NiAu2CuSn2 (space group Immm) (+2.25% uniaxial strain along [001]) was studied in DFT-HSE06, where its volume equals 17.8 Å³/atom. CaIrFeGe₂ (space group F222, no. 22) was studied in DFT-HSE06, where its volume equals 17.8 Å³/atom. Cd₂SnSiP₄ (space group I4̄, no. 82) (+2.4% biaxial strain parallel to (110)) was studied in PET-OMat-S (machine-learned potential), where its volume equals 24.7 Å³/atom. Within PET-MAD-S 1.6 (machine-learned potential), FrKF₂ (space group R3̄m, no. 166) is found to have a volume of 24.5 Å³/atom. SnGe₅C₂ (space group Cmm2, no. 35) was studied in PET-OMAD-S (machine-learned potential), where its volume equals 17.9 Å³/atom. TeSe2 (space group C2/m) (-1% uniaxial strain along [001]) was studied in HSE06+D3(BJ) (remark: doubtful: it relaxed to a cell whose proportions differ from the given one's by over 8%), where its volume equals 25.8 Å³/atom. Within DFT-HSE06, antiperovskite Ni₃InN is found to have a volume of 11.2 Å³/atom. Within HISS, InGa₃Al₄P₈ (space group R3m, no. 160) is found to have a volume of 20.8 Å³/atom.